DFT results

When rhombohedral BaY2Rh9 in R-3m, no. 166 is calculated with r2SCAN, the average volume per atom is 18 Å3/atom. We ran r2SCAN on cubic Sr2NH in Fd-3m, no. 227 and found that its average volume per atom is 20 Å3/atom.